Simulation summary

PBE0-D3(BJ)//ωB97X-D3(BJ) gives gaseous BMe(NH2)2 (name: diamino(methyl)borane) (remark: not checked against measurements) an adiabatic ionization energy of 8.89 eV.
ωB97M-V//ωB97X-D3(BJ) gives gaseous GaBr2(CO) (name: dibromo(carbonyl)gallium) (remark: not checked against measurements) an adiabatic ionization energy of 7.32 eV.
ωB97M-V//ωB97X-D3(BJ) gives gaseous CF3CFC(O)CF3 (remark: not checked against measurements) an adiabatic ionization energy (rearranged cation) of 10.08 eV.
ωB97M-V//ωB97X-D3(BJ) predicts that gaseous InMe2(PMe3) (name: dimethyl(trimethylphosphine)indium) (remark: not checked against measurements) has an adiabatic ionization energy of 4.77 eV.
CCSD(T)//ωB97X-D3(BJ) predicts that gaseous ZnMe(iPr) (name: isopropyl(methyl)zinc) (remark: not checked against measurements) has an adiabatic ionization energy of 8.13 eV.
PBE0-D3(BJ)//ωB97X-D3(BJ) predicts that gaseous MoCl(CO)4 (name: tetracarbonylchloromolybdenum) (remark: not checked against measurements; a ground state's spin is unsure) has an adiabatic ionization energy of 8.01 eV.
ωB97M-V//ωB97X-D3(BJ) gives gaseous NH2CH2CH2CH2CH2 (remark: not checked against measurements) an adiabatic ionization energy (rearranged cation) of 5.09 eV.
ωB97M-V//ωB97X-D3(BJ) predicts that gaseous CHF=CF (name: 1,2-difluorovinyl radical) (remark: a ground state's spin is unsure) has an adiabatic ionization energy of 9.62 eV.
CCSD(T)//ωB97X-D3(BJ) predicts that gaseous SiI (name: iodosilylidyne radical) has an adiabatic ionization energy of 7.18 eV.
PBE0-D3(BJ)//ωB97X-D3(BJ) predicts that gaseous Pt(O2CH) (name: (formato)platinum) (remark: not checked against measurements) has an adiabatic ionization energy of 8.53 eV, a VEA of 1.62 eV, an adiabatic EA with rearrangement of the anion of 2.24 eV and a vertical electron detachment energy of the rearranged anion of 2.67 eV.
r2SCAN-D4//ωB97X-D3(BJ) gives gaseous Al(iPr)Cl (name: chloro(isopropyl)aluminium) an adiabatic ionization energy of 6.88 eV.
ωB97M-V//ωB97X-D3(BJ) gives gaseous OsF6 (name: osmium hexafluoride) (remark: not checked against measurements) an adiabatic ionization energy of 12.52 eV, a VEA of 5.34 eV and an adiabatic EA of 5.63 eV.
ωB97M-V//ωB97X-D3(BJ) predicts that gaseous NI3 (name: nitrogen triiodide) (remark: not checked against measurements) has an adiabatic ionization energy of 8.24 eV, a VEA of 1.98 eV, an adiabatic EA of 2.47 eV and a vertical detachment energy of the anion of 2.59 eV.
B2GP-PLYP-D3(BJ)//ωB97X-D3(BJ) predicts that gaseous RuH (name: ruthenium monohydride) (remark: not checked against measurements; a ground state's spin is unsure) has an adiabatic ionization energy of 8.19 eV.
ωB97M-V//ωB97X-D3(BJ) predicts that gaseous P (name: phosphorus atom) (remark: not checked against measurements) has an adiabatic ionization energy of 10.25 eV.
r2SCAN-D4//ωB97X-D3(BJ) predicts that gaseous CH2Br2 (name: dibromomethane) (remark: not checked against measurements) has an adiabatic ionization energy (rearranged cation) of 9.90 eV, an adiabatic EA with the anion optimized to a complex of weakly interacting fragments of 1.06 eV and a vertical photodetachment energy of the anion (loosely associated fragments) of 3.42 eV.